Simulation summary

Ru in P6_3/mmc, freestanding 2.99-nm-thick (0001)-oriented thin film, slab of 14 atomic layers, ordered H adlayer (7.9 atoms/nm²) on the top surface, 300 K, transport along [11-20]; PBEsol on rescaled r2SCAN geometries (remark: not checked against measurements); G_ball/W: 53.9 G₀/nm; ballistic conductance per unit cross-sectional area: 1.41 ×10¹⁵ S/m²; conductance per unit cross section relative to bulk in the ballistic limit: 0.958; bulk-normalized conductivity (CRTA, same τ as bulk): 0.793; fraction of the adsorbate-free film's ballistic conductance along the same lattice direction: 0.931
Os in P63/mmc, free-standing 1.08 nm thick (0001) film, 5 atomic layers, with 7.7 N atoms/nm² adsorbed in an ordered layer on the top face, 300 K, current along [1-100]; r2SCAN (remark: not checked against measurements); G_ball/W: 16.8 G₀/nm; ballistic conductance per unit cross-sectional area: 1.21 ×10¹⁵ S/m²; conductance per unit cross section relative to bulk in the ballistic limit: 1.07; bulk-normalized conductivity (CRTA, same τ as bulk): 0.733; fraction of the adsorbate-free film's ballistic conductance along the same lattice direction: 0.775
TaP in I4_1md, freestanding 3.04-nm-thick (112)-oriented thin film, asymmetric slab of 28 atomic layers, Ta-terminated top surface, T = 300 K, transport along [1-10]; RPBE on rescaled r2SCAN geometries (remark: not checked against measurements; functionals differ widely on its moments); ballistic-limit G/W (chemical potential shift Δμ = -0.2 eV): 3.80 G₀/nm; ballistic-limit G/W (chemical potential shift Δμ = -0.1 eV): 4.09 G₀/nm; ballistic-limit G/W (chemical potential shift Δμ = +0.1 eV): 3.93 G₀/nm; ballistic-limit G/W (chemical potential shift Δμ = +0.2 eV): 5.05 G₀/nm
PtSi in Pnma, freestanding 1.79-nm-thick (001)-oriented thin film, 24-atomic-layer slab, both surfaces Si-terminated, unrelaxed spacing of 0.66 Å to the subsurface Pt layer, T = 300 K, transport along [100]; r2SCAN (remark: not checked against measurements); ballistic-limit G/W (chemical potential shift Δμ = -0.2 eV): 8.61 G₀/nm; ballistic-limit G/W (chemical potential shift Δμ = -0.1 eV): 8.32 G₀/nm; ballistic-limit G/W (chemical potential shift Δμ = +0.1 eV): 8.02 G₀/nm; ballistic-limit G/W (chemical potential shift Δμ = +0.2 eV): 8.29 G₀/nm